Pt2InGe2 [C2/m]
functional: r2SCAN meta-GGA
mean Bader effective charge QB of Pt: -0.79 e
mean Bader effective charge QB of In: 0.81 e
mean Bader effective charge QB of Ge: 0.39 e

CaMnN₃ [Cmcm]
functional: r2SCAN meta-GGA
CIELAB lightness L*: 75
CIE 1976 a* coordinate: -4
CIELAB yellow-blue coordinate b*: 10
C*: 11

NbV₂Mo₆ [P1̄]
functional: r2SCAN meta-GGA
mean Bader effective charge QB of Nb: 0.36 e
mean Bader effective charge QB of V: 0.54 e
mean Bader effective charge QB of Mo: -0.24 e

MnPd₆Sn [P4/mmm]
functional: r2SCAN meta-GGA
ħω_p: 4.46 eV
vF,rms: 4.28 ×10⁵ m/s
ρλ: 12.7 ×10⁻¹⁶ Ω m²
charge-current spin polarization Pj: 20 %

Cs₄RbCd₃F₁₂ [Im3̄m]
functional: r2SCAN meta-GGA
mean Bader effective charge QB of Cs: 0.92 e
mean Bader effective charge QB of Rb: 0.90 e
mean Bader effective charge QB of Cd: 1.54 e
mean Bader effective charge QB of F: -0.77 e

CsYI₄ [C2/c]
functional: HSE06 hybrid DFT
calculated E_gap: 4.0 eV

CrUS₃ [Pnma]
functional: r2SCAN meta-GGA
closest Cr–S contact distance: 2.40 angstrom
closest U–S contact distance: 2.73 angstrom

Re2C [P63/mmc]
functional: r2SCAN meta-GGA
volume: 12 Å³ per atom